First-principles data

According to DFT-r2SCAN, tetragonal MgPd5Te (space group P4/mmm, No. 123) has a unit cell dimension a of 4.024 Å and a c-axis length of 7.336 Å.

At the MACE-MPA-0 (machine-learned potential) level, HfZrAg (space group P4/nmm) (remark: doubtful: it relaxed to a cell whose proportions differ from the given one's by over 8%) shows a G_Hill of 32.47 GPa, a polycrystalline Young's modulus (Hill) of 88.12 GPa, an elastic constant C11 of 149.5 GPa, an elastic constant C12 of 69.33 GPa, an elastic constant C13 of 97.31 GPa and an elastic constant C33 of 105.0 GPa.

According to AM05, the point defect Zr_Zn in ZnAl2O4 spinel (space group Fd-3m, No. 227) (substituted fraction x = 1/8) (remark: doubtful: it includes the strain energy of another functional's geometry) has a substitutional energy of 2.01 eV.

According to DFT-r2SCAN, monoclinic Rb2ZnAsH(010) surface (space group P21/m, No. 11) (8.4 Å slab) has a surface energy of 0.45 J m-2.

According to DFT-PBEsol, the point defect Pd_Ag (13-fold site) in tetragonal Ca2ScAg3 (space group P4/mmm, No. 123) (dopant: Pd, 16.7%) (remark: doubtful: the k-mesh, or the interpolation on it, may be too coarse) has a near-Fermi-level density of states (DOS, window half-width ≈ 0.4 eV) of 0.650 states/eV per atom.

At the N12 level, the point defect Ga_La× in rhombohedral LaRh2CoGa4 (space group R-3m, No. 166) (32-atom host supercell) shows a near-Fermi-level density of states (DOS, window half-width ≈ 0.4 eV) of 0.562 states/eV per atom.

According to r2SCAN+D3(BJ)-ATM, the point defect Te_Cd× (site 3 of 4) in monoclinic Cd4Zn2S5Te (space group Cm, No. 8) (24-atom cell, chemical potentials of the pure elements) (remark: doubtful: it includes the strain energy of another functional's geometry) has an E_form of 3.28 eV.

At the r2SCAN+D3(BJ) level, a sheet of Hf3SSe2Te3 (space group R3) (1 layer) shows a valence band maximum below the vacuum level of 4.90 eV.

According to r2SCAN+SOC, monoclinic Cu2CdGeS3Te (space group Cm, No. 8) has a theoretical min. direct gap of 0.528 eV.

According to r2SCAN+SOC, the (100) surface of Cs2AuMnBr6 (space group I4/mmm) (7.7 Å film) has a magnetic moment of 0.40 Bohr magnetons per atom.

At the DFT-PBEsol level, anticotunnite Mg2Si(010) surface (4.2 Å slab) shows an electron affinity (EA) of 3.44 eV.

According to DFT-r2SCAN, a (001) film of Cr2TeO6 (about 9 Å thick) has a valence band maximum below the vacuum level of 7.32 eV.

At the DFT (LDA) level, the point defect Va_In× (next to 2 S and 2 Se) in tetragonal CuIn5S4Se4 (space group P-42m, No. 111) (28-atom cell, chemical potentials of the pure elements) (remark: doubtful: it includes the strain energy of another functional's geometry) shows an E_form of 4.17 eV.

According to DFT-HSE06, a neutral Se vacancy (site 2 of 3) in Zn4SSe3 (space group Cm) (32-atom cell) has a theoretical max. energy gap near EF of 2.732 eV and a theoretical gap between the highest occupied and lowest unoccupied levels of 2.732 eV.

According to DFT (LDA), a neutral Si-on-Al antisite in YAlSi (space group P31m) (54-atom cell, from the pure elements) (remark: doubtful: it includes the strain energy of another functional's geometry) has an E_form of 0.53 eV.

According to DFT-HSE06, a thin (110)-oriented layer of Ba2AuSb (film thickness ~12 Å, plane indexed on the ordered lattice, Bi replacing the outermost Sb atoms) has a valence band maximum below the vacuum level of 3.11 eV.